amorphous In-Ga-Zn oxide (In:Ga:Zn = 3:2:1), In atom (bonded to 6 O at 2.13 to 2.25 Å), defect-free, quenched sample 1 / HSE06 on r²SCAN geometries (remark: such values missed their lab check, which had only other elements; a learned potential made the glass) / ¹¹⁵In NMR quadrupolar coupling parameter C_Q 98 MHz
amorphous In-Ga-Zn oxide (In:Ga:Zn = 4:2:3), In atom (bonded to 4 O; to 5 O without the defect; 3.24 Å from the defect) at an O vacancy holding two H (charge +2; as one H on metal and a hydroxyl; the missing O was bonded to 1 In, 1 Ga and 2 Zn; nearest metals Ga at 1.8 Å, Zn at 2.1 Å, In at 2.5 Å, Zn at 2.9 Å and Zn at 3.5 Å) / LAK on r²SCAN geometries (remark: such values missed their lab check, which had only other elements; a learned potential made the glass) / ¹¹⁵In NMR quadrupolar coupling parameter C_Q 253 MHz
amorphous In-Ga-Zn oxide (In:Ga:Zn = 3:1:1), In atom (bonded to 5 O; 3.00 Å from the defect) at interstitial H (charge -1; as a hydroxyl; nearest metals In at 2.7 Å, In at 2.7 Å, In at 2.9 Å, In at 3.0 Å and Ga at 3.0 Å) / DFT (r2SCAN) (remark: such values missed their lab check, which had only other elements; a learned potential made the glass; metals trap two of the electrons, and in HSE06 such forms are almost never as stable as charge +1) / ¹¹⁵In NMR quadrupolar coupling parameter C_Q 164 MHz / quadrupolar asymmetry parameter ηQ 0.75
In₂O₃ (amorphous), In atom (bonded to 5 O at 2.08 to 2.22 Å), defect-free quenched configuration #1 / HSE06 on r²SCAN geometries (remark: such values missed their lab check, which had only other elements; a learned potential made the glass) / ¹¹⁵In NMR quadrupolar coupling parameter C_Q 254 MHz
amorphous In-Ga mixed oxide with a molar In-to-Ga ratio of 1:5, In atom (bonded to 6 O at 2.10 to 2.32 Å), defect-free quenched configuration #2 / HSE06 on r²SCAN geometries (remark: such values missed their lab check, which had only other elements; a learned potential made the glass) / ¹¹⁵In NMR quadrupolar coupling parameter C_Q 227 MHz
amorphous In-Zn mixed oxide with a molar In-to-Zn ratio of 5:1, In atom (bonded to 5 O; 3.24 Å from the defect) at an O vacancy (charge +2; the missing O was bonded to 2 In and 1 Zn; nearest metals In at 1.9 Å, Zn at 2.0 Å, In at 2.2 Å, In at 3.0 Å and In at 3.2 Å) / HSE06 on r²SCAN geometries (remark: such values missed their lab check, which had only other elements; a learned potential made the glass; the structure isn't a minimum in HSE06) / ¹¹⁵In NMR quadrupolar coupling parameter C_Q 214 MHz
InGaZnO₄ (amorphous), In atom (bonded to 5 O; 3.03 Å from the defect) at an O vacancy holding one H (charge -1; as H on metal; the missing O was bonded to 2 In and 1 Ga; nearest metals Ga at 2.1 Å, Ga at 2.3 Å, In at 2.6 Å, In at 2.8 Å and In at 3.5 Å) / DFT (r2SCAN) (remark: such values missed their lab check, which had only other elements; a learned potential made the glass; it may ionize in a larger cell; metals trap two of the electrons, and in HSE06 such forms are almost never as stable as charge +1) / ¹¹⁵In NMR quadrupolar coupling parameter C_Q 100 MHz / quadrupolar asymmetry parameter ηQ 0.49
amorphous indium gallium zinc oxide with an atomic ratio of In:Ga:Zn = 5:1:6, In atom (bonded to 5 O at 2.08 to 2.33 Å), defect-free quenched configuration #3 / r²SCAN with semicore states (remark: such values missed their lab check, which had only other elements; a learned potential made the glass) / ¹¹⁵In NMR quadrupolar coupling parameter C_Q -223 MHz
amorphous In-Zn mixed oxide with a molar In-to-Zn ratio of 1:3, In atom (bonded to 5 O at 2.12 to 2.29 Å), defect-free quenched configuration #2 / HSE06 on r²SCAN geometries (remark: such values missed their lab check, which had only other elements; a learned potential made the glass) / ¹¹⁵In NMR quadrupolar coupling parameter C_Q 285 MHz
amorphous In-Ga-Zn oxide (In:Ga:Zn = 10:1:1), In atom (neighbours O at 2.08, 2.13, 2.13 and 2.13 Å; H at 1.83 Å; nearest metal In at 3.07 Å; 1.83 Å from the defect) at an O vacancy holding one H (charge +1; as H on metal; the missing O was bonded to 3 In; nearest metals In at 2.0 Å, In at 2.3 Å, In at 2.4 Å, In at 3.1 Å and In at 3.6 Å) / HSE06 on r²SCAN geometries (remark: such values missed their lab check, which had only other elements; a learned potential made the glass) / ¹¹⁵In NMR quadrupolar coupling parameter C_Q 336 MHz / quadrupolar asymmetry parameter ηQ 0.45
amorphous In-Zn mixed oxide with a molar In-to-Zn ratio of 2:1, In atom (neighbours O at 2.05, 2.15, 2.17 and 2.24 Å; H at 1.92 Å; nearest metal In at 3.11 Å; 1.92 Å from the defect) at an O vacancy holding one H (charge -1; as H on metal; the missing O was bonded to 3 In; nearest metals In at 2.0 Å, In at 2.0 Å, In at 2.2 Å, In at 3.3 Å and In at 3.8 Å) / HSE06 on r²SCAN geometries (remark: such values missed their lab check, which had only other elements; a learned potential made the glass; the structure isn't a minimum in HSE06; it may ionize in a larger cell; metals trap two of the electrons, and in HSE06 such forms are almost never as stable as charge +1; includes a lasting rearrangement of the glass) / ¹¹⁵In NMR quadrupolar coupling parameter C_Q -193 MHz / quadrupolar asymmetry parameter ηQ 0.82
amorphous indium gallium zinc oxide with an atomic ratio of In:Ga:Zn = 2:2:1, In atom (bonded to 6 O; 3.35 Å from the defect) at interstitial H (charge -1; as a hydroxyl; nearest metals Ga at 2.3 Å, Ga at 2.8 Å, In at 2.9 Å, Zn at 2.9 Å and In at 3.3 Å) / DFT (r2SCAN) (remark: such values missed their lab check, which had only other elements; a learned potential made the glass; metals trap two of the electrons, and in HSE06 such forms are almost never as stable as charge +1; includes a lasting rearrangement of the glass) / ¹¹⁵In NMR quadrupolar coupling parameter C_Q 278 MHz / quadrupolar asymmetry parameter ηQ 0.01
amorphous In-Ga-Zn oxide (In:Ga:Zn = 3:1:2), In atom (neighbours O at 2.12, 2.12, 2.20 and 2.20 Å; H at 1.84 Å; nearest metal Ga at 3.19 Å; 1.84 Å from the defect) at an O vacancy holding two H (charge +2; as one H on metal and a hydroxyl; the missing O was bonded to 2 In, 1 Ga and 1 Zn; nearest metals In at 2.0 Å, In at 2.2 Å, Ga at 2.2 Å, Zn at 2.9 Å and Ga at 3.4 Å) / HSE06 on r²SCAN geometries (remark: such values missed their lab check, which had only other elements; a learned potential made the glass) / ¹¹⁵In NMR quadrupolar coupling parameter C_Q -169 MHz / quadrupolar asymmetry parameter ηQ 0.52
amorphous In-Ga-Zn oxide (In:Ga:Zn = 1:3:2), In atom (bonded to 5 O at 2.07 to 2.29 Å), defect-free, quenched sample 5 / r²SCAN with semicore states (remark: such values missed their lab check, which had only other elements; a learned potential made the glass) / ¹¹⁵In NMR quadrupolar coupling parameter C_Q 113 MHz
amorphous indium gallium zinc oxide with an atomic ratio of In:Ga:Zn = 2:1:1, In atom (bonded to 5 O; 3.89 Å from the defect) at an O vacancy (charge +2; the missing O was bonded to 1 In, 1 Ga and 2 Zn; nearest metals Zn at 1.9 Å, Ga at 2.0 Å, In at 2.0 Å, Zn at 2.7 Å and Zn at 3.7 Å) / HSE06 on r²SCAN geometries (remark: such values missed their lab check, which had only other elements; a learned potential made the glass; includes a lasting rearrangement of the glass) / ¹¹⁵In NMR quadrupolar coupling parameter C_Q -285 MHz
amorphous indium gallium zinc oxide with an atomic ratio of In:Ga:Zn = 1:1:2, In atom (bonded to 6 O; to 5 O without the defect; 2.53 Å from the defect) at interstitial H (charge -1; as a hydroxyl; nearest metals Zn at 2.3 Å, Zn at 2.4 Å, In at 2.5 Å, Ga at 2.6 Å and Ga at 2.8 Å) / LAK on r²SCAN geometries (remark: such values missed their lab check, which had only other elements; a learned potential made the glass; it may ionize in a larger cell; metals trap two of the electrons, and in HSE06 such forms are almost never as stable as charge +1) / ¹¹⁵In NMR quadrupolar coupling parameter C_Q -222 MHz
amorphous indium gallium zinc oxide with an atomic ratio of In:Ga:Zn = 4:1:1, In atom (bonded to 5 O; 3.87 Å from the defect) at interstitial H (charge -1; as H on metal; nearest metals Zn at 1.6 Å, In at 1.8 Å, In at 3.0 Å, Ga at 3.2 Å and In at 3.2 Å) / LAK on r²SCAN geometries (remark: such values missed their lab check, which had only other elements; a learned potential made the glass; usually not the lowest form at this charge) / ¹¹⁵In NMR quadrupolar coupling parameter C_Q -207 MHz
amorphous In-Ga mixed oxide with a molar In-to-Ga ratio of 3:1, In atom (bonded to 6 O at 2.11 to 2.54 Å), defect-free quenched configuration #4 / HSE06 on r²SCAN geometries (remark: such values missed their lab check, which had only other elements; a learned potential made the glass) / ¹¹⁵In NMR quadrupolar coupling parameter C_Q -242 MHz
amorphous In-Ga mixed oxide with a molar In-to-Ga ratio of 1:1, In atom (bonded to 6 O at 2.02 to 2.47 Å), defect-free quenched configuration #1 / LAK on r²SCAN geometries (remark: such values missed their lab check, which had only other elements; a learned potential made the glass) / ¹¹⁵In NMR quadrupolar coupling parameter C_Q -281 MHz
amorphous indium gallium zinc oxide with an atomic ratio of In:Ga:Zn = 5:1:3, In atom (bonded to 5 O and 1 H; to 6 O without the defect; 2.30 Å from the defect) at an O vacancy holding one H (charge +1; as H on metal; the missing O was bonded to 2 In, 1 Ga and 1 Zn; nearest metals Ga at 2.0 Å, In at 2.3 Å, In at 2.5 Å, Zn at 2.5 Å and In at 3.4 Å) / DFT (r2SCAN) (remark: such values missed their lab check, which had only other elements; a learned potential made the glass; the sign means little, as η is near 1) / ¹¹⁵In NMR quadrupolar coupling parameter C_Q -201 MHz / quadrupolar asymmetry parameter ηQ 0.90
amorphous In-Ga oxide (In:Ga = 2:1), In atom (bonded to 5 O at 2.03 to 2.19 Å), defect-free, quenched sample 2 / r²SCAN with semicore states (remark: such values missed their lab check, which had only other elements; a learned potential made the glass) / ¹¹⁵In NMR quadrupolar coupling parameter C_Q 173 MHz
amorphous In-Zn mixed oxide with a molar In-to-Zn ratio of 1:1, In atom (bonded to 6 O; 2.73 Å from the defect) at an O vacancy holding one H (charge -1; as H on metal; the missing O was bonded to 2 In and 1 Zn; nearest metals In at 1.6 Å, In at 1.8 Å, Zn at 2.3 Å, In at 3.2 Å and In at 3.3 Å) / DFT (r2SCAN) (remark: such values missed their lab check, which had only other elements; a learned potential made the glass; the structure isn't a minimum in HSE06; it may ionize in a larger cell; metals trap two of the electrons, and in HSE06 such forms are almost never as stable as charge +1) / ¹¹⁵In NMR quadrupolar coupling parameter C_Q 101 MHz / quadrupolar asymmetry parameter ηQ 0.71
amorphous In-Ga-Zn oxide (In:Ga:Zn = 1:4:1), In atom (bonded to 6 O; 3.10 Å from the defect) at interstitial H (charge -1; as a hydroxyl; nearest metals Ga at 2.4 Å, Ga at 2.5 Å, Ga at 2.9 Å, In at 3.1 Å and Ga at 3.3 Å) / LAK on r²SCAN geometries (remark: such values missed their lab check, which had only other elements; a learned potential made the glass; metals trap two of the electrons, and in HSE06 such forms are almost never as stable as charge +1) / ¹¹⁵In NMR quadrupolar coupling parameter C_Q 203 MHz